DFT results

## amorphous indium gallium zinc oxide with an atomic ratio of In:Ga:Zn = 2:1:3, O atom (bonded to 4 In; 3.77 Å from the defect) at an O vacancy holding one H (charge -1; as H on metal; the missing O was bonded to 2 In and 1 Zn; nearest metals Zn at 1.8 Å, In at 2.1 Å, In at 2.3 Å, In at 3.3 Å and In at 3.4 Å)
DFT (r2SCAN) results
remark: such values missed their lab check; a learned potential made the glass; metals trap two of the electrons, and in HSE06 such forms are almost never as stable as charge +1; includes a lasting rearrangement of the glass; the sign means little, as η is near 1
¹⁷O quadrupole coupling constant (C_Q): 1.71 MHz
electric-field-gradient (EFG) asymmetry η: 0.97

## amorphous In-Ga-Zn oxide (In:Ga:Zn = 5:1:6), O atom (bonded to 4 In and 1 Zn; 2.97 Å from the defect) at an O vacancy holding one H (charge +1; as H on metal; the missing O was bonded to 4 In; nearest metals In at 1.9 Å, In at 2.3 Å, In at 2.3 Å, In at 2.4 Å and In at 3.8 Å)
LAK on r2SCAN geometries results
remark: such values missed their lab check; a learned potential made the glass
¹⁷O quadrupole coupling constant (C_Q): 1.13 MHz

## amorphous InGaZnO4 of low density (5.53 g/cm³), O atom (bonded to 1 In and 2 Ga at 1.88 to 2.12 Å), defect-free, quenched sample 6
HSE06 on r2SCAN geometries results
remark: such values missed their lab check; a learned potential made the glass
¹⁷O quadrupole coupling constant (C_Q): 5.59 MHz

## amorphous indium gallium zinc oxide with an atomic ratio of In:Ga:Zn = 3:1:2, O atom (bonded to 2 Ga and 1 Zn; 3.09 Å from the defect) at interstitial H (charge -1; as a hydroxyl; nearest metals In at 2.7 Å, In at 2.8 Å, In at 2.8 Å, Ga at 2.9 Å and Zn at 3.3 Å)
HSE06 on r2SCAN geometries results
remark: such values missed their lab check; a learned potential made the glass; it may ionize in a larger cell; metals trap two of the electrons, and in HSE06 such forms are almost never as stable as charge +1
¹⁷O quadrupole coupling constant (C_Q): 4.98 MHz

## amorphous indium gallium zinc oxide with an atomic ratio of In:Ga:Zn = 2:1:1, O atom (bonded to 2 In and 2 Zn; 2.74 Å from the defect) at an O vacancy holding two H (charge +2; as one H on metal and a hydroxyl; the missing O was bonded to 2 In and 2 Zn; nearest metals Zn at 1.9 Å, In at 2.2 Å, In at 2.2 Å, Zn at 2.6 Å and Zn at 3.5 Å)
LAK on r2SCAN geometries results
remark: such values missed their lab check; a learned potential made the glass
¹⁷O quadrupole coupling constant (C_Q): 1.98 MHz

## amorphous indium gallium zinc oxide with an atomic ratio of In:Ga:Zn = 2:2:1, O atom (bonded to 1 In, 1 Ga and 1 Zn; 2.85 Å from the defect) at interstitial H (charge -1; as H on metal; nearest metals Ga at 1.7 Å, Zn at 1.7 Å, In at 3.0 Å, Ga at 3.0 Å and In at 3.2 Å)
HSE06 on r2SCAN geometries results
remark: such values missed their lab check; a learned potential made the glass; usually not the lowest form at this charge; includes a lasting rearrangement of the glass; the sign means little, as η is near 1
¹⁷O quadrupole coupling constant (C_Q): -5.12 MHz

## amorphous In-Ga oxide (In:Ga = 1:2), O atom (bonded to 1 In and 3 Ga; 2.71 Å from the defect) at an O vacancy holding one H (charge +1; as H on metal; the missing O was bonded to 1 In and 3 Ga; nearest metals Ga at 2.1 Å, Ga at 2.1 Å, In at 2.2 Å, Ga at 2.4 Å and Ga at 3.2 Å)
HSE06 on r2SCAN geometries results
remark: such values missed their lab check; a learned potential made the glass; the sign means little, as η is near 1
¹⁷O quadrupole coupling constant (C_Q): 2.04 MHz

## amorphous In-Ga oxide (In:Ga = 1:1), O atom (bonded to 1 In and 2 Ga; 2.82 Å from the defect) at an O vacancy (charge +2; the missing O was bonded to 2 In and 1 Ga; nearest metals Ga at 2.5 Å, In at 2.5 Å, In at 2.6 Å, Ga at 2.7 Å and In at 3.4 Å)
HSE06 on r2SCAN geometries results
remark: such values missed their lab check; a learned potential made the glass
¹⁷O quadrupole coupling constant (C_Q): 6.11 MHz

## amorphous gallium-zinc oxide (2:1 Ga:Zn), O atom (bonded to 2 Ga and 2 Zn; 2.60 Å from the defect) at an O vacancy holding one H (charge +1; as H on metal; the missing O was bonded to 3 Ga; nearest metals Ga at 1.9 Å, Ga at 2.4 Å, Ga at 2.6 Å, Ga at 3.0 Å and Zn at 3.3 Å)
DFT (r2SCAN) results
remark: such values missed their lab check; a learned potential made the glass; includes a lasting rearrangement of the glass
¹⁷O quadrupole coupling constant (C_Q): 3.19 MHz
electric-field-gradient (EFG) asymmetry η: 0.62

## amorphous indium-gallium oxide (2:1 In:Ga), O atom (bonded to 3 In at 2.06 to 2.17 Å), defect-free, quenched sample 2
LAK on r2SCAN geometries results
remark: such values missed their lab check; a learned potential made the glass
¹⁷O quadrupole coupling constant (C_Q): 4.01 MHz

## amorphous indium gallium zinc oxide with an atomic ratio of In:Ga:Zn = 4:1:1, O atom (bonded to 2 In and 1 Zn at 1.93 to 2.08 Å), defect-free, quenched sample 1
r2SCAN with semicore states results
remark: such values missed their lab check; a learned potential made the glass
¹⁷O quadrupole coupling constant (C_Q): 5.04 MHz

## amorphous In-Zn oxide (In:Zn = 1:5), O atom (bonded to 1 In and 3 Zn; 3.03 Å from the defect) at an O vacancy holding one H (charge +1; as H on metal; the missing O was bonded to 1 In and 4 Zn; nearest metals Zn at 1.8 Å, Zn at 2.2 Å, In at 2.2 Å, Zn at 2.6 Å and Zn at 2.7 Å)
LAK on r2SCAN geometries results
remark: such values missed their lab check; a learned potential made the glass
¹⁷O quadrupole coupling constant (C_Q): 1.78 MHz

## amorphous indium gallium zinc oxide with an atomic ratio of In:Ga:Zn = 1:3:2, O atom (bonded to 1 In, 2 Ga and 1 Zn; 3.34 Å from the defect) at an O vacancy holding two H (charge +2; as one H on metal and a hydroxyl; the missing O was bonded to 1 Ga and 3 Zn; nearest metals Ga at 1.7 Å, Zn at 2.1 Å, Zn at 2.2 Å, Zn at 2.7 Å and Ga at 3.0 Å)
LAK on r2SCAN geometries results
remark: such values missed their lab check; a learned potential made the glass; includes a lasting rearrangement of the glass
¹⁷O quadrupole coupling constant (C_Q): 3.47 MHz

## amorphous indium gallium zinc oxide with an atomic ratio of In:Ga:Zn = 1:3:6, O atom (bonded to 1 Ga and 2 Zn; 3.87 Å from the defect) at interstitial H (charge +1; as a hydroxyl; nearest metals Ga at 2.4 Å, Zn at 2.4 Å, Zn at 2.6 Å, Ga at 3.2 Å and Zn at 3.4 Å)
DFT (r2SCAN) results
remark: such values missed their lab check; a learned potential made the glass
¹⁷O quadrupole coupling constant (C_Q): 4.05 MHz
electric-field-gradient (EFG) asymmetry η: 0.59

## amorphous indium-gallium oxide (1:5 In:Ga), O atom (bonded to 3 Ga; 2.65 Å from the defect) at an O vacancy holding two H (charge +2; as one H on metal and a hydroxyl; the missing O was bonded to 1 In and 3 Ga; nearest metals Ga at 1.9 Å, Ga at 2.2 Å, Ga at 2.3 Å, In at 2.5 Å and Ga at 3.6 Å)
HSE06 on r2SCAN geometries results
remark: such values missed their lab check; a learned potential made the glass
¹⁷O quadrupole coupling constant (C_Q): 5.76 MHz

## amorphous In-Ga-Zn oxide (In:Ga:Zn = 1:1:2), O atom (bonded to 1 In, 1 Ga and 2 Zn; 3.85 Å from the defect) at an O vacancy holding two H (charge +2; as one H on metal and a hydroxyl; the missing O was bonded to 1 In and 3 Zn; nearest metals Zn at 2.0 Å, Zn at 2.0 Å, In at 2.1 Å, Zn at 2.4 Å and Zn at 3.6 Å)
HSE06 on r2SCAN geometries results
remark: such values missed their lab check; a learned potential made the glass
¹⁷O quadrupole coupling constant (C_Q): 2.32 MHz